Calculated properties

* IrCo2Ni [#123]: HSE06 hybrid DFT energy of formation -0.2 eV per atom
* BaSrPtGe [#160]: mBEEF (remark: doubtful: it includes the strain energy of another functional's geometry) energy of formation -0.8 eV per atom
* MgZnGa [#187]: r2SCAN+D3(BJ) energy of formation -0.1 eV per atom
* PuRh3 [#221]: DFT (PBEsol) energy of formation -0.2 eV per atom [observed: formation enthalpy = -198 kJ/mol (298 K, Knudsen effusion mass spectrometry)]
* Ba4Si2Te7S [Pm]: DFT-LDA (remark: doubtful: it includes the strain energy of another functional's geometry) energy of formation -1.1 eV per atom
* Ti2NbRu6Al3 [#164]: DFT (PBEsol) energy of formation -0.7 eV per atom
* rock-salt YS: DFT (PBEsol) energy of formation -2.2 eV per atom
* Pd2NiPt3Si4 [#38]: DFT-LDA (remark: doubtful: it includes the strain energy of another functional's geometry) energy of formation -0.5 eV per atom
* Zr3Zn2O [#213]: DFT-LDA (remark: doubtful: it includes the strain energy of another functional's geometry) energy of formation -1.2 eV per atom
* LaAlO3 [#74]: rSCAN (remark: doubtful: it includes the strain energy of another functional's geometry) energy of formation -3.7 eV per atom [observed: La2Al2O6 (R-3c): formation enthalpy = -3588 kJ/mol (298 K)]
* SnGeTe2 [Pmc21]: DFT-LDA (remark: doubtful: it includes the strain energy of another functional's geometry) energy of formation -0.1 eV per atom
* HfZr2AlC [#36]: r2SCAN meta-GGA energy of formation -0.7 eV per atom